DFT results

Q: What does transition-state theory on r²SCAN+rVV10 give for the reaction MoF6 → MoF5* + F* at a full inhibitor layer of bis(dimethylamino)dimethylsilane (bound by SiMe2(NMe2)2 → SiC4H12N* + C2H6N*; 1.1 per nm²), less one molecule per cell, on bare TiN(100) slab (10 Pa gas pressure, 1.78 nm² cell) (remark: not checked against measurements; a higher saddle may lie on the way; the rate leaves out the wait in a deeper state, so may be far too fast; with estimated vibrations)?
A: The common logarithm of the net per-site reaction rate in s⁻¹ at 250 °C, competition from other reactions ignored is 3.6, the common logarithm of the net per-site reaction rate in s⁻¹ at 400 °C, competition from other reactions ignored is 4.1 and the common logarithm of the net per-site reaction rate in s⁻¹ at 550 °C, competition from other reactions ignored is 4.1.

Q: What does transition-state theory on HSE06-D3(BJ)//r²SCAN+rVV10 give for the reaction N-H* + HfI4 → N-HfI3* + HI at a full inhibitor layer of acetic acid (bound by AcOH + NH2* → C2H3O2* + NH3; 4.3 per nm²) on amorphous Si3N4, surface groups: 4.3 NH2/nm² + 4.3 NH/nm² (10 Pa gas pressure, 1.16 nm² cell) (remark: not checked against measurements; its edge-sharing tetrahedra may be unusually reactive; one patch of a glass that a learned potential made; the slab has a lower form; with estimated vibrations)?
A: The common logarithm of the net per-site reaction rate in s⁻¹ at 150 °C, competition from other reactions ignored is -6.8, the common logarithm of the net per-site reaction rate in s⁻¹ at 250 °C, competition from other reactions ignored is -3.1 and the common logarithm of the net per-site reaction rate in s⁻¹ at 350 °C, competition from other reactions ignored is -2.5.

Task: estimate the transition-state theory on r²SCAN+rVV10 result for the reaction O-[C4H12NSi]* + Hf(NEtMe)4 → O-Hf(NEtMe)3* + [C4H12NSi]NEtMe (Hf(NEtMe)4 = tetrakis(ethylmethylamido)hafnium) at a full inhibitor layer of bis(dimethylamino)dimethylsilane (bound by SiMe2(NMe2)2 + H* → SiC4H12N* + C2H7N; 2.1 per nm²), less one molecule per cell, on amorphous SiO2 surface with an OH density of 4.1 nm⁻² (10 Pa gas pressure, 1.45 nm² cell) (remark: not checked against measurements; one patch of a glass that a learned potential made; the reference layer relaxed to a lower form; the slab has a lower form; with estimated vibrations).
Answer: common logarithm of the net per-site reaction rate in s⁻¹ at 150 °C, competition from other reactions ignored -17.0, common logarithm of the net per-site reaction rate in s⁻¹ at 250 °C, competition from other reactions ignored -14.4 and common logarithm of the net per-site reaction rate in s⁻¹ at 350 °C, competition from other reactions ignored -12.6

Task: estimate the transition-state theory on r²SCAN+rVV10 result for the reaction O-H* + HfCl4 → O-HfCl3* + HCl on amorphous TiO2 surface with an OH density of 4.1 nm⁻² (10 Pa gas pressure, 1.46 nm² cell) (remark: this method missed its lab check on sticking probabilities; one patch of a glass that a learned potential made; with estimated vibrations).
Answer: common logarithm of the net per-site reaction rate in s⁻¹ at 150 °C, competition from other reactions ignored 4.1, common logarithm of the net per-site reaction rate in s⁻¹ at 250 °C, competition from other reactions ignored 4.1, common logarithm of the net per-site reaction rate in s⁻¹ at 350 °C, competition from other reactions ignored 4.1 and common logarithm of the net per-site reaction rate in s⁻¹ at 450 °C, competition from other reactions ignored 4.0

Q: What does transition-state theory on HSE06-D3(BJ)//r²SCAN+rVV10 give for the reaction Mo(CO)5* + H2 → Mo(CO)5(H2) (which leaves the surface) on amorphous WO3 with 4.1 OH per nm² (a model of tungsten's native oxide), carrying the product of Mo(CO)6 → Mo(CO)5* + CO (10 Pa gas pressure, 1.46 nm² cell) (remark: not checked against measurements; one patch of a glass that a learned potential made; the precursor's own reaction is doubtful)?
A: The common logarithm of the net per-site reaction rate in s⁻¹ at 150 °C, competition from other reactions ignored is -1.7, the common logarithm of the net per-site reaction rate in s⁻¹ at 250 °C, competition from other reactions ignored is -0.7, the common logarithm of the net per-site reaction rate in s⁻¹ at 350 °C, competition from other reactions ignored is 0.1 and the common logarithm of the net per-site reaction rate in s⁻¹ at 450 °C, competition from other reactions ignored is 0.6.

Q: What does transition-state theory on rev-vdW-DF2//r²SCAN+rVV10 give for the reaction GeCl4 → GeCl3* + Cl* on Si(100)-p(2×2) (bare surface, buckled dimers) (10 Pa gas pressure, 1.18 nm² cell) (remark: this method missed its lab check on sticking probabilities; a lower path may exist; a lower, reacted state exists)?
A: The common logarithm of the net per-site reaction rate in s⁻¹ at 150 °C, competition from other reactions ignored is 3.8, the common logarithm of the net per-site reaction rate in s⁻¹ at 250 °C, competition from other reactions ignored is 3.3, the common logarithm of the net per-site reaction rate in s⁻¹ at 350 °C, competition from other reactions ignored is 2.9 and the common logarithm of the net per-site reaction rate in s⁻¹ at 450 °C, competition from other reactions ignored is 2.6.

Q: What does transition-state theory on r²SCAN+rVV10 give for the reaction Si(nPr)(OMe)3 → Si(nPr)(OMe)2* + OMe* (Si(nPr)(OMe)3 = trimethoxy(propyl)silane) on clean (110) surface of molybdenum (10 Pa gas pressure, 1.12 nm² cell) (remark: this method missed its lab check on sticking probabilities; a lower path may exist; the adsorbed molecule has a nearly broken bond)?
A: The common logarithm of the net per-site reaction rate in s⁻¹ at 150 °C, competition from other reactions ignored is 4.3, the common logarithm of the net per-site reaction rate in s⁻¹ at 250 °C, competition from other reactions ignored is 4.3, the common logarithm of the net per-site reaction rate in s⁻¹ at 350 °C, competition from other reactions ignored is 4.2 and the common logarithm of the net per-site reaction rate in s⁻¹ at 450 °C, competition from other reactions ignored is 4.0.

Task: estimate the transition-state theory on optB88-vdW//r²SCAN+rVV10 result for the reaction Ta(NtBu)(NMe2)3 → Ta(NtBu)(NMe2)2* + NMe2* (Ta(NtBu)(NMe2)3 = (tert-butylimido)tris(dimethylamido)tantalum) at a full inhibitor layer of aniline (bound by aniline → C6H6N* + ½ H2; 1.9 per nm²) on clean (0001) surface of ruthenium (10 Pa gas pressure, 1.57 nm² cell) (remark: not checked against measurements; from a constrained structure, not a true saddle; the product can fall back, so it assumes a further step that takes 1 s; with estimated vibrations).
Answer: common logarithm of the net per-site reaction rate in s⁻¹ at 150 °C, competition from other reactions ignored -9.6, common logarithm of the net per-site reaction rate in s⁻¹ at 250 °C, competition from other reactions ignored -9.6 and common logarithm of the net per-site reaction rate in s⁻¹ at 350 °C, competition from other reactions ignored -11.0

Task: estimate the transition-state theory on HSE06-D3(BJ)//r²SCAN+rVV10 result for the reaction [C2H5O]* + MoOCl4 → Cl* + [C2H5O]MoOCl3 at a full inhibitor layer of ethanol (bound by EtOH + OH* → C2H5O* + H2O; 5.4 per nm²), less one molecule per cell, on amorphous Al2O3 surface with an OH density of 7.2 nm⁻² (10 Pa gas pressure, 1.11 nm² cell) (remark: not checked against measurements; an unconfirmed saddle; in the adsorbed product the ligand only bridges to the surface; one patch of a glass that a learned potential made; the slab has a lower form; with estimated vibrations).
Answer: common logarithm of the net per-site reaction rate in s⁻¹ at 250 °C, competition from other reactions ignored 1.9, common logarithm of the net per-site reaction rate in s⁻¹ at 400 °C, competition from other reactions ignored 1.6 and common logarithm of the net per-site reaction rate in s⁻¹ at 550 °C, competition from other reactions ignored 1.3

Q: What does transition-state theory on rev-vdW-DF2//r²SCAN+rVV10 give for the reaction HfCp(NMe2)3 → C11H22HfN3* + H* (by C-H scission; HfCp(NMe2)3 = (cyclopentadienyl)tris(dimethylamido)hafnium) at a full inhibitor layer of pyrrole (bound by pyrrole → C4H4N* + ½ H2; 4.7 per nm²), less one molecule per cell, on clean (110) surface of tungsten (10 Pa gas pressure, 1.48 nm² cell) (remark: not checked against measurements; a product has no bond to the surface, and might desorb; assumes that the H is carried off; with estimated vibrations)?
A: The common logarithm of the net per-site reaction rate in s⁻¹ at 150 °C, competition from other reactions ignored is -5.1, the common logarithm of the net per-site reaction rate in s⁻¹ at 250 °C, competition from other reactions ignored is -5.5 and the common logarithm of the net per-site reaction rate in s⁻¹ at 350 °C, competition from other reactions ignored is -5.8.

Q: What does transition-state theory on HSE06-D3(BJ)//r²SCAN+rVV10 give for the reaction C4H9S* + H2 → BuSH + H* at a full inhibitor layer of butanethiol (bound by BuSH + OH* → C4H9S* + H2O; 5.6 per nm²) on Cu2O(100) with 5.6 bridging OH per nm² (a model of copper's native oxide) (1.43 nm² cell, gas at 10 Pa) (remark: r2SCAN+rVV10 missed its lab check on layers' densities and losses; a higher saddle may lie on the way)?
A: The common logarithm of the net per-site reaction rate in s⁻¹ at 150 °C, competition from other reactions ignored is -18.6, the common logarithm of the net per-site reaction rate in s⁻¹ at 250 °C, competition from other reactions ignored is -14.4, the common logarithm of the net per-site reaction rate in s⁻¹ at 350 °C, competition from other reactions ignored is -11.6 and the common logarithm of the net per-site reaction rate in s⁻¹ at 450 °C, competition from other reactions ignored is -9.5.

Task: estimate the transition-state theory on rev-vdW-DF2//r²SCAN+rVV10 result for the reaction Hf(NMe2)4 → C8H23HfN4* + H* (by C-H scission; Hf(NMe2)4 = tetrakis(dimethylamido)hafnium) at a full inhibitor layer of 2,2,6,6-tetramethyl-3,5-heptanedione (enol) (bound by Hthd → C11H19O2* + ½ H2; 1.3 per nm²), less one molecule per cell, on clean (111) surface of copper (10 Pa gas pressure, 1.48 nm² cell) (remark: not checked against measurements; assumes that the H is carried off; with estimated vibrations).
Answer: common logarithm of the net per-site reaction rate in s⁻¹ at 150 °C, competition from other reactions ignored 0.0, common logarithm of the net per-site reaction rate in s⁻¹ at 250 °C, competition from other reactions ignored -1.1 and common logarithm of the net per-site reaction rate in s⁻¹ at 350 °C, competition from other reactions ignored -1.7

Q: What does transition-state theory on optB88-vdW//r²SCAN+rVV10 give for the reaction O-H* + HfCp(OMe)3 → O-Hf(OMe)3* + CpH (HfCp(OMe)3 = (cyclopentadienyl)trimethoxohafnium) at a full inhibitor layer of bis(dimethylamino)dimethylsilane (bound by SiMe2(NMe2)2 + H* → SiC4H12N* + C2H7N; 1.7 per nm²), less one molecule per cell, on amorphous HfO2 surface with an OH density of 6.7 nm⁻² (10 Pa gas pressure, 1.19 nm² cell) (remark: not checked against measurements; a higher saddle may lie on the way; one patch of a glass that a learned potential made; with estimated vibrations)?
A: The common logarithm of the net per-site reaction rate in s⁻¹ at 150 °C, competition from other reactions ignored is 1.4, the common logarithm of the net per-site reaction rate in s⁻¹ at 250 °C, competition from other reactions ignored is 2.3 and the common logarithm of the net per-site reaction rate in s⁻¹ at 350 °C, competition from other reactions ignored is 0.8.